First-principles data

r²SCAN gives Na₃AsOS₃ in Cmc2₁ a b-axis hole mass m_h,b of 3.9 m₀, a hole effective mass along the a axis of 5.7 m₀ and a hole eff. mass (c direction) of 15 m₀.
r²SCAN+rVV10 predicts that KDySiSe4 in P21 has a b-axis hole mass m_h,b of 0.41 m₀, an effective hole mass along a direction 14° from the a axis of 4.9 m₀ and a hole effective mass m_h* at 14° from the (001) normal of 7.0 m₀.
r²SCAN+rVV10 gives PNH₃F₅ in P2₁/c an effective hole mass along a direction 15° from the a axis of 45 m₀.
r²SCAN+rVV10 predicts that Ag₂P₂O₅F₂ in C2/c has a hole effective mass m_h* at 15° from [001] of 2.2 m₀, a hole mass 15° off the bc-plane normal of 12 m₀ and a b-axis hole mass m_h,b of 34 m₀.
r²SCAN+U gives Y₂MgVO₆ in P2₁/c a hole effective mass along the a axis of 9.2 m₀ and a b-axis hole mass m_h,b of 13 m₀.
r²SCAN+rVV10 gives KRhH₂Cl₈ in P-1 a hole eff. mass (c direction) of 5.5 m₀, an effective hole mass at 5 degrees from the direction perpendicular to the a–c plane of 14 m₀ and a hole mass 2° off the bc-plane normal of 19 m₀.
r²SCAN gives Ba(O2)2 in P21/c an effective hole mass along a direction 7° from the a axis of 3.5 m₀, a b-axis hole mass m_h,b of 12 m₀ and a hole effective mass m_h* at 7° from the (001) normal of 17 m₀.
r²SCAN gives BaF₄ in P2₁/m a m*_h (19° off [101]) of 0.39 m₀, a [10−1] hole mass of 19 m₀ and a b-axis hole mass m_h,b of 20 m₀.
r²SCAN+rVV10 predicts that C₄H₆N₁₄Ni in P-1 has a m*_h (7° off [10−1]) of 2.0 m₀ and a m*_h (26° off [101]) of 9.1 m₀.
r²SCAN+rVV10 gives Cs2GeI2Cl4 in I4/mmm a m_h* (ab plane) of 2.0 m₀ and a hole eff. mass (c direction) of 0.85 m₀.
r²SCAN+rVV10 predicts that SrPrCuSe3 in Pnma has a b-axis hole mass m_h,b of 0.79 m₀, a hole effective mass along the a axis of 1.4 m₀ and a hole eff. mass (c direction) of 2.0 m₀.
r²SCAN gives Dy₂SiO₄Se in Pbcm a b-axis hole mass m_h,b of 0.33 m₀, a hole effective mass along the a axis of 20 m₀ and a hole eff. mass (c direction) of 25 m₀.
r²SCAN+U predicts that InCrF₆ in R-3 has a m_h* (ab plane) of 11 m₀ and a hole eff. mass (c direction) of 7.3 m₀.
r²SCAN gives CaAgAs in P4/nmm a m_h* (ab plane) of 0.19 m₀ and a hole eff. mass (c direction) of 0.76 m₀.
r²SCAN+rVV10 gives SrSnI₄ in C2/m a hole effective mass m_h* at 11° from the (001) normal of 0.71 m₀, a b-axis hole mass m_h,b of 0.86 m₀ and an effective hole mass along a direction 11° from the a axis of 2.4 m₀.
r²SCAN gives CaSn₂S₃ in P-3m1 a m_h* (ab plane) of 0.22 m₀ and a hole eff. mass (c direction) of 0.27 m₀.
r²SCAN+rVV10 predicts that C₁₈H₁₅Cl₆NO₅ in P1 has an effective hole mass along a direction 7° from the a axis of 17 m₀ and a hole effective mass at 21° from the b axis of 32 m₀.
r²SCAN+U gives Cs₂Li₂NiF₆ in C2/m a hole effective mass m_h* at 14° from the (001) normal of 22 m₀, a b-axis hole mass m_h,b of 28 m₀ and an effective hole mass along a direction 14° from the a axis of 31 m₀.
r²SCAN gives Gd(OH)S in P2₁/m a hole effective mass along the a axis of 0.61 m₀, a b-axis hole mass m_h,b of 0.91 m₀ and an effective mass of holes along c* of 12 m₀.
r²SCAN+U predicts that La3Mo2O10 in P1 has an effective hole mass at 25 degrees from the direction perpendicular to the a–c plane of 4.1 m₀ and an effective hole mass along a direction 45° from the a axis of 44 m₀.
r²SCAN predicts that Zr₂ON₂ in Cc has a hole effective mass m_h* at 14° from the (001) normal of 1.4 m₀, an effective hole mass along a direction 14° from the a axis of 2.3 m₀ and a b-axis hole mass m_h,b of 2.5 m₀.
r²SCAN gives NaTaSiO₅ in C2/c a m_h* normal to the bc plane of 3.5 m₀, a b-axis hole mass m_h,b of 5.5 m₀ and a hole eff. mass (c direction) of 6.0 m₀.
r²SCAN+rVV10 gives C7H17NaO10 in P21 a m*_h (20° off [101]) of 20 m₀, a b-axis hole mass m_h,b of 35 m₀ and a m*_h (10° off [10−1]) of 48 m₀.
r²SCAN gives La₃BeTiS₇ in P6₃ a m_h* (ab plane) of 32 m₀ and a hole eff. mass (c direction) of 0.57 m₀.